Al1 Mo1 N2 (P3̄m1, trigonal) (in the unit cell of CrMoN₂) was studied in DFT-LDA, where its average DOS within approximately ±0.2 eV of the Fermi level equals 0.274 states/eV per atom and its mean magnitude of the group velocity on the Fermi surface equals 6.077 10⁵ m/s.
C₁₈H₁₂CuS₁₂ (P1̄, triclinic) was studied in r2SCAN+SOC (remark: doubtful: it includes the strain energy of another functional's geometry), where its heat of formation equals 0.04 eV/atom.
Co3 Mo1 (I4/mmm, tetragonal) (in the unit cell of CrCo₃) was studied in GGA-PBEsol, where its average nearest-neighbor distance equals 2.436 Å and its mean bond length between the Mo site and its 12 nearest neighbours equals 2.436 Å.
C4 Hf1 Mo1 Ti2 (C2/m, monoclinic) was studied in r2SCAN+D3(BJ), where its V/N equals 10.6 Å^3/atom.
Fe1 Ir4 La2 Si3 (P4̄m2, tetragonal) was studied in PET-OMat-S (machine-learned potential) (remark: not the ground state), where its bulk modulus B equals 151 GPa.
Within rev-vdW-DF2, Pb2 S5 Se3 W2 (P3m1, trigonal) (pressure: 1 GPa) (remark: doubtful: this method may have relaxed the cell to another structure than the given one) is found to have a V/N of 21.1 Å^3/atom.
InBiSe2 (R3m) (+0.5% uniaxial strain along [1-100]) was studied in HSE, where its average electron effective mass equals 0.24 mₑ.
Be1 Pb1 S4 Zn2 (P3m1, trigonal) (in the unit cell of PbBeZn₂Se₄) was studied in HSE, where its average nearest-neighbor distance equals 2.396 Å and its average first-shell bond length around the S site equals 2.399 Å.
Pr1 Rb1 S2 (R3̄m, rhombohedral) (+1.5% (0001) biaxial strain, out-of-plane dimension fixed) was studied in GGA-PBEsol, where its average nearest-neighbor distance equals 2.967 Å, its distance from praseodymium to the closest atom in its first coordination shell equals 2.836 Å and its largest Pr–ligand distance in the first coordination shell equals 2.836 Å.
1T''-vanadium(IV) telluride was studied in HSE06+D3(BJ), where its average DOS within approximately ±0.2 eV of the Fermi level equals 0.188 states/eV per atom.
Within GGA-PBEsol, Al4 As3 In3 P4 (R3m, rhombohedral) (pressure: 1.5 GPa) is found to have an average electron effective mass of 0.35 mₑ.
Within r²SCAN, Mn3 Se2 Sn2 (R3̄m, rhombohedral) (ferromagnetic (0001) planes stacked antiferromagnetically) (remark: doubtful: it includes the strain energy of another functional's geometry) is found to have an energy relative to the FM-initialized state of 11.33 meV per Mn atom.
S1 Te1 W1 (P2/m, monoclinic) was studied in r2SCAN+rVV10, where its heat of formation equals -0.29 eV/atom.
Within MS2, Ga2AlBN4 (Pm) is found to have a theoretical energy gap of 3.13 eV.
Pd1 V5 (C2/m, monoclinic) (biaxial ε∥ = -1.5%, (001) plane) was studied in PET-OMAD-S (machine-learned potential), where its V/N equals 13.0 Å^3/atom.
Within GW (G0W0 from PBEsol), XeF4 (I4/m) (at 4 GPa) is found to have a theoretical energy gap of 6.63 eV.
Within HSE, W2Pt4Ni3 (C2/m) (+2.4% uniaxial strain along [100], other dimensions held) is found to have an average DOS within approximately ±0.2 eV of the Fermi level of 0.353 states/eV per atom.
C₂H₄N₂S₂ (P2₁/c, monoclinic) was studied in PBEsol+D3, where its theoretical energy gap equals 2.17 eV.
Ca1 O6 Ru1 Sb2 (R3, rhombohedral) (uniaxial strain ∥ [0001]: -1.5%) was studied in HSE, where its largest on-site spin moment equals 1.341 μ_B.
Within HSE, double perovskite Cs₂NaYbCl₆ (remark: 4f levels left out) is found to have a theoretical direct band gap of 6.781 eV.
Within HSE, Ba3 Bi1 Na3 Sb2 (P6̄2m, hexagonal) (shear strain of +2.4% between the [112̄0] and [0001] directions) is found to have an average nearest-neighbor distance of 3.374 Å, a distance from bismuth to the closest atom in its first coordination shell of 3.244 Å and a largest Bi–ligand distance in the first coordination shell of 3.603 Å.
Bi1 Pd2 Te1 (P6̄m2, hexagonal) (uniaxial strain ∥ [11̄00]: +1.2%) was studied in r²SCAN, where its average DOS within approximately ±0.2 eV of the Fermi level equals 0.484 states/eV per atom, its mean magnitude of the group velocity on the Fermi surface equals 6.122 10⁵ m/s, its strain energy equals 0.608 meV per atom and its σ_uniaxial (tensile > 0) equals 0.734 GPa.
Ir1 Mo3 V4 (P4/mmm, tetragonal) was studied in r²SCAN (remark: doubtful: two programs disagree under PBEsol), where its refractive index n (λ = 589 nm) equals 3.450, its k (589 nm) equals 4.225 and its k (193 nm) equals 2.850.
Within r²SCAN, Ba1 F6 Nb1 (Fm3̄m, cubic) (in the unit cell of SrNbF₆) is found to have an average nearest-neighbor distance of 2.010 Å and a mean bond length between the Ba site and its 6 nearest neighbours of 2.446 Å.
V2InN (P63/mmc) was studied in SevenNet-0 (machine-learned potential), where its bulk modulus B equals 114 GPa.
InGa2AlP4 (P-42m) was studied in GGA-PBEsol, where its heat of formation equals -0.38 eV/atom.
Within SevenNet-0 (machine-learned potential), C1 Cd3 N2 Ni9 (P3̄m1, trigonal) is found to have a V/N of 11.4 Å^3/atom.
Within rSCAN, Ag1 Cu4 S4 (P3̄m1, trigonal) is found to have an average DOS within approximately ±0.2 eV of the Fermi level of 0.240 states/eV per atom.
Fe4Pt3Co (C2/m) was studied in HSE, where its net magnetization equals 1.99 μB/atom.
Within v2-sregTM, PbO2 (Pnma) is found to have an average DOS within approximately ±0.4 eV of the Fermi level of 0.566 states/eV per atom.
Within PET-OMat-S (machine-learned potential), Co1 Cu1 Pt4 Ru2 (P4/mmm, tetragonal) is found to have a heat of formation of 0.07 eV/atom.
Au1 Mo1 Zr2 (P4/mmm, tetragonal) was studied in MACE-MPA-0 (machine-learned potential), where its heat of formation equals -0.32 eV/atom.